Simulation summary

Formula	Case	Functional	Remark	Result
clean TiN(100) surface	reaction [C2H5O]* + MoCl5 → Cl* + [C2H5O]MoCl4 at a full inhibitor layer of ethanol (bound by EtOH → C2H5O* + ½ H2; 6.7 per nm²), 1.78 nm² surface unit cell, gas-phase pressure of 10 Pa	transition-state theory on r2SCAN+rVV10	not checked against measurements; each molecule is taken to wait as the bound ion; from a constrained structure, not a true saddle; with estimated vibrations	log10 of the reactive sticking coefficient at 400 °C -7.7
gas-phase abstraction pathway from SiH3I + H to SiH3 + HI	-	transition-state theory with Eckart tunneling on ωB97M-V//ωB97X-D3(BJ)	-	log10 per-collision reaction probability (HPL, 100 °C) -5.4; log10 per-collision reaction probability (HPL, 200 °C) -4.5; log10 per-collision reaction probability (HPL, 300 °C) -3.9; log10 per-collision reaction probability (HPL, 400 °C) -3.5
bare WC(0001), ending in W	reaction MoCl5 → MoCl4* + Cl* at a full inhibitor layer of aniline (bound by aniline → C6H6N* + ½ H2; 3.4 per nm²), 0.88 nm² cell, gas at 10 Pa	transition-state theory on optB88-vdW//r2SCAN+rVV10	not checked against measurements; each molecule is taken to wait as the bound ion; from a constrained structure, not a true saddle; the top may be a constrained point on the way into the layer; with estimated vibrations	log10 of the reactive sticking coefficient at 400 °C 0.0
bare Mo(110)	reaction MoO2Cl2 → MoO2Cl* + Cl* at a full inhibitor layer of hexamethyldisilazane (bound by SiMe3(NHSiMe3) → SiC3H10N* + SiC3H9*; 1.3 per nm²), less one molecule per cell,, 1.54 nm² cell, gas at 10 Pa	transition-state theory on rev-vdW-DF2//r2SCAN+rVV10	not checked against measurements; an upper limit; with estimated vibrations	log10 of the reactive sticking coefficient at 400 °C 0.0
bare tungsten(110)	reaction [C4H10O3Si]H* + MoCl5 → [C4H10O3Si]MoCl4* + HCl at a full inhibitor layer of butyltrihydroxysilane (bound by Si(nBu)(OH)3 → SiC4H11O3* + ½ H2; 5.4 per nm²), 1.48 nm² surface unit cell, gas-phase pressure of 10 Pa	transition-state theory on rev-vdW-DF2//r2SCAN+rVV10	not checked against measurements; each molecule is taken to wait as the bound ion; from a constrained structure, not a true saddle; with estimated vibrations	log10 of the reactive sticking coefficient at 400 °C -13.5
gas-phase H-atom attack on Cu(dmap)2 that leaves Cu(CH3N(CH3)CHCH(CH3)O)(dmap) and releases H2	dmap: 1-dimethylamino-2-propoxide	transition-state theory with Eckart tunneling on ωB97M-V//ωB97X-D3(BJ)	not checked against measurements	log10 per-collision reaction probability (HPL, 100 °C) -6.0; log10 per-collision reaction probability (HPL, 200 °C) -5.2; log10 per-collision reaction probability (HPL, 300 °C) -4.7; log10 per-collision reaction probability (HPL, 400 °C) -4.3
Cu native-oxide surrogate, Cu2O(100) with 5.6 bridging OH per square nanometer	reaction O-H* + MoCl5 → O-MoCl4* + HCl at a full inhibitor layer of aniline (bound by aniline + OH* → C6H6N* + H2O; 4.2 per nm²), less one molecule per cell,, 1.43 nm² surface unit cell, gas-phase pressure of 10 Pa	transition-state theory on r2SCAN+rVV10	not checked against measurements; an unconfirmed saddle; with estimated vibrations	log10 of the reactive sticking coefficient at 400 °C 0.0
amorphous HfO2 with 6.7 OH per nm², carrying the product of O-H* + MoO2Cl2 → O-MoO2Cl* + HCl	reaction MoO2Cl* + H2 → MoHO2* + HCl, 1.19 nm² cell, gas at 10 Pa	transition-state theory on r2SCAN+rVV10	not checked against measurements; no saddle was found; one patch of a glass that a learned potential made	log10 of the reactive sticking coefficient at 250 °C -15.2